First-principles data

According to GGA-PBEsol, InBiSe2 (R3m) (R3m order with 55% unlike pairs) has an energy difference ΔE with respect to the R3m arrangement having 40% dissimilar-atom pairs of 24.23 meV atom⁻¹.